Computed values

We ran rev-vdW-DF2//r²SCAN+rVV10 on the reaction Mo(MeCp)(CO)2(NO) → Mo(MeCp)(CO)(NO)* + CO (Mo(MeCp)(CO)2(NO) = dicarbonyl(methylcyclopentadienyl)(nitrosyl)molybdenum) on SiOCH model surface of methylated a-SiO2 (2.8 Si-CH3/nm², 1.4 OH/nm²) (supercell area of 1.45 nm²) (remark: not checked against measurements; one patch of a glass that a learned potential made; the slab may have a lower form) and found that its reaction energy between isolated reactants and isolated products is 1.27 eV. We ran r²SCAN+rVV10 on cation–anion co-doped tetragonal ZrO2 (P42/nmc) with Y on 12.5% of cation sites and F on 6.25% of anion sites (zero pressure, one Zr28Y4O60F4 SQS) (remark: not checked against measurements) and found that its calculated energy gap (counting any defect levels) is 4.65 eV. We ran HSE06 on r²SCAN+rVV10 geometries on wurtzite ZnO doped with 33.3% Mg on the cation sites ((0001) film, -1% epitaxial strain, one Zn32Mg16O48 SQS supercell) (remark: this method missed its lab check) and found that its calculated energy gap (counting any defect levels) is 3.33 eV. We ran RPBE//r²SCAN+rVV10 on the reaction H* + H* → H2(g) (recombinative desorption) at two neighbouring rebonded atoms at a step's foot (Ge-H and Ge-H) on H-passivated Si(001)-(2×1) with rebonded SB step edges (surface supercell of 4.73 nm²) (remark: not checked against measurements) and found that its net reaction energy to the desorbed, separated products is 1.35 eV, its energy change of reaction up to the adsorbed products is 1.37 eV and its E_des of the gaseous product is -0.02 eV. When an adatom of S on the Se face on free-standing monolayer MoSSe (Janus 2H) is calculated with hybrid DFT (HSE06) (remark: such sites, shapes and spins missed their lab check), the total spin magnetisation (q = 0) is 0.0 μB and the total spin magnetisation (q = -1) is 1 μB. We ran r²SCAN with semicore states on an O atom (bonded to 1 In, 1 Ga and 1 Zn at 1.81 to 2.08 Å) in amorphous 2:1:2 indium-gallium-zinc oxide (pristine, quenched model 2) (remark: such values missed their lab check; a learned potential made the glass) and found that its ¹⁷O QCC (C_Q) is 4.07 MHz. When a foreign Mo atom on the (100) crystal face of cubic Cu (space group No. 225) (referenced to substitutional Mo on a mid-terrace Cu site in the topmost layer, unreconstructed stepped (9 -1 1) with 11.4 Å terraces and step edges parallel to [011], one Mo every 7.6 Å along the step direction) is calculated with DFT-PBEsol (remark: not checked against measurements), the E_site (solute replacing Cu at the step edge) is 0.21 eV, the site energy of the solute embedded in the lower terrace in place of a top-layer copper atom at the step foot is -0.49 eV, the site energy of the solute adsorbed at the step, with a bulk reservoir for the extra copper atom is 0.76 eV and the terrace adatom site energy E_site (bulk reference for the extra host Cu atom) is 1.49 eV. When PtF2(ads) on PtSi(011) (b < a < c setting) with outermost Si layer is calculated with detailed balance with unit sticking on optB88-vdW//rev-vdW-DF2 (remark: the same calculation in rev-vdW-DF2 missed its lab check on binding energies; some starts fell apart, so it may be short-lived), the desorption rate constant at 200 °C, log10(k/s⁻¹) is -20.8, the desorption rate constant at 300 °C, log10(k/s⁻¹) is -14.5 and the desorption rate constant at 400 °C, log10(k/s⁻¹) is -10.1. When the reaction Ti(C6H6)2(g) + 2 Al(CH3)2Cl(g) + 39/2 H2(g) → TiAl(s) + Al(CH3)Cl2(g) + 15 CH4(g) is calculated with rev-vdW-DF2 (remark: this method missed its lab check, putting depositions too far uphill), the ΔE_elec of reaction is -15.26 eV, the ΔG at 200 °C with each gas at 1 bar is -8.91 eV, the ΔG at 300 °C with each gas at 1 bar is -8.21 eV and the ΔG at 400 °C with each gas at 1 bar is -7.45 eV. We ran RPBE on diffusion of the Ru self-interstitial along the coincidence interface of RuAl(110) with Ta-terminated WC-type TaN(0001) (matched at 6:10 surface cells, rotated by 24.7°, TaN strained by 1.6% and -0.5%) (remark: the same calculation in r2SCAN missed its lab check; an idealized interface) and found that its segregation energy relative to the same defect in bulk RuAl (negative = favourable) is -1.54 eV. We ran r²SCAN + one-dimensional multiphonon theory with HSE06 coupling on a pair made of a H interstitial defect and a missing N atom in wurtzite GaN (space group No. 186) (M_tot = 0 μ_B at q = +2, M_tot = 1 μ_B at q = +1) (remark: one charge is never the lowest (negative U); one vibration describes it poorly; from an extrapolated curve; near or past the s-wave limit, so it only shows fast capture; such values missed their lab check badly, and real capture can be far faster) and found that its σn (direct multiphonon, 300 K, q = +2) is 2.6e-14 cm². When Si2Cl6 adsorbed on the amorphous Al2O3 surface carrying 7.2 OH per square nanometre (molecularly adsorbed at 0.90 per nm²) is calculated with ωB97M-V//r²SCAN+rVV10 (remark: not checked against measurements; one small patch, and a learned potential made the glass; the surface is metastable, as it has a lower form; a bond of the surface opens), the binding energy to the surface (negative if bound) is -1.50 eV. When the etch step (*Si)SiCl3 + H2O(g) → *SiH + SiCl3(OH)(g) (H2O breaking the last Si-Si back bond) on Si(111) with a single hydrogen atom chemisorbed on each first-layer silicon atom (in-plane cell area of 1.15 nm²) is calculated with transition-state theory on HSE06-D3(BJ)//r²SCAN+rVV10 (remark: r2SCAN+rVV10 missed its lab check on barriers), the log10(r/s⁻¹) for barrier crossing per vacant site from the gas at 1 Torr and 25 °C is -25.4, the log10(r/s⁻¹) for barrier crossing per vacant site from the gas at 1 Torr and 250 °C is -13.5, the log10(r/s⁻¹) for barrier crossing per vacant site from the gas at 1 Torr and 600 °C is -7.0, the log₁₀ of the surface reaction rate constant k (s⁻¹) from the adsorbed state at 25 °C is -19.8 and the log₁₀ of the surface reaction rate constant k (s⁻¹) from the adsorbed state at 250 °C is -7.0. When an O atom (neighbours Zn at 1.93 Å (which has 4 O), Zn at 2.11 Å (4 O), In at 2.18 Å (5 O), In at 2.33 Å (5 O); 2.49 Å from the defect) at an O vacancy (charge +2; the missing O was bonded to 1 In and 3 Zn; nearest metals Zn at 2.2 Å, In at 2.3 Å, Zn at 2.5 Å, Zn at 2.5 Å and Zn at 3.4 Å) in amorphous In-Ga-Zn oxide (In:Ga:Zn = 3:1:2) is calculated with LAK ΔSCF on r²SCAN geometries (remark: not checked against measurements; a learned potential made the glass; without the cell's charged background, about 0.2 eV higher per unit of positive charge), the O 1s BE shift vs. mean O BE of the defect-free film is 0.21 eV. We ran transition-state theory on rev-vdW-DF2 on a single Cu adatom on bare tetragonal W2N(001), of the β-Mo2N type (remark: the same calculation in r2SCAN+rVV10 missed its lab check on barriers; the surface is metastable, as it has a lower form) and found that its jump rate per path along the easiest diffusion direction at 25 °C is 3.3e-05 s⁻¹, its jump rate per path along the easiest diffusion direction at 100 °C is 0.11 s⁻¹, its jump rate per path along the easiest diffusion direction at 250 °C is 1200 s⁻¹ and its jump rate per path along the easiest diffusion direction at 400 °C is 190000 s⁻¹. When *SiBr3CH3 → *SiBr3 + *CH3 on the Si-terminated (10-12) facet of TaSi2 is calculated with rev-vdW-DF2 (remark: not checked against measurements), the reaction energy relative to isolated adsorbed species, without coadsorbate interactions is -0.66 eV. When a Ga atom (bonded to 4 O; 3.86 Å from the defect) at interstitial H (charge +1; as a hydroxyl; nearest metals Ga at 2.4 Å, Zn at 2.5 Å, Zn at 2.5 Å, Zn at 2.6 Å and Zn at 2.8 Å) in amorphous oxide of Ga and Zn in the atomic ratio 1:2 is calculated with LAK on r²SCAN geometries (remark: such values missed their lab check; a learned potential made the glass; includes a lasting rearrangement of the glass), the C_Q(⁷¹Ga) is -17.3 MHz. When the initial uptake of MoO2Cl2 with no inhibitor on Cu(111) (clean) vs. a-HfO2 (6.7 OH nm⁻²) (precursor partial pressure 10 Pa) is calculated with transition-state theory on r²SCAN+rVV10 (no better than guessing on published processes) (remark: this method missed its lab check on sticking probabilities; first steps on ideal surfaces, not a film's selectivity; one patch of a glass that a learned potential made; this approach missed its lab check on selectivity), the orders of magnitude by which uptake on Cu(111) is faster than on HfO2 at 250 °C is -0.1. We ran transition-state theory on r²SCAN+rVV10 on bis(diethylamino)silane adsorbed on a-Si3N4 with 4.3 NH2/nm² and 4.3 NH/nm² (10 Pa gas pressure, 2.33 nm² cell) (remark: not checked against measurements; one patch of a glass that a learned potential made; the slab has a lower form) and found that its log10 θeq of the intact molecule at 250 °C, neglecting reactions is -6.9. When an O atom (bonded to 1 Ga and 2 Zn at 1.84 to 1.93 Å) in amorphous InGaZnO4 of low density (5.53 g/cm³) (defect-free, quenched sample 5) is calculated with r²SCAN with semicore states (remark: such values missed their lab check; a learned potential made the glass), the ¹⁷O QCC (C_Q) is 5.38 MHz. We ran transition-state theory on HSE06-D3(BJ)//r²SCAN+rVV10 on the reaction HfCl4 → HfCl3* + Cl* (dissociative adsorption) on monoclinic-phase ZrO2(-111) with no adsorbates (surface supercell of 1.33 nm²) (remark: r2SCAN+rVV10 missed its lab check on barriers; a lower path may exist) and found that its log10 k (s⁻¹) for barrier crossing from the adsorbed state, 100 °C is 1.6, its log10 k (s⁻¹) for barrier crossing from the adsorbed state, 200 °C is 3.9, its log10 k (s⁻¹) for barrier crossing from the adsorbed state, 300 °C is 5.4 and its log10 k (s⁻¹) for barrier crossing from the adsorbed state, 400 °C is 6.4. We ran ωB97M-V//ωB97X-D3(BJ) on gaseous IrCl(CO) (name: carbonylchloroiridium) and found that its Ir 6s component of the MO hosting the attached electron after geometry relaxation of the anion is 48 %, its Ir 5d component of the MO hosting the attached electron after geometry relaxation of the anion is 47 % and its root-mean-square (RMS) radius of the orbital occupied by the extra electron in the geometry-optimized anion is 1.6 Å. We ran rev-vdW-DF2//r²SCAN+rVV10 on the reaction InMe3 → InMe2* + Me* (InMe3 = trimethylindium) at a full inhibitor layer of aniline (bound by aniline → C6H6N* + ½ H2; 2.6 per nm²) on bare Mo(110) slab (supercell area of 1.54 nm²) (remark: not checked against measurements) and found that its reaction energy from the separated reactants to the adsorbed products is 1.23 eV. We ran ωB97X-D3(BJ) on gaseous c-C3F6O (name: hexafluoropropylene oxide) and found that its shortest bond distance r(C–F) is 1.325 Å, its longest C–F bond length is 1.336 Å, its shortest C–C bond is 1.454 Å, its bond length r_max(C–C) is 1.530 Å, its shortest bond distance r(C–O) is 1.376 Å and its longest C–O bond length is 1.414 Å.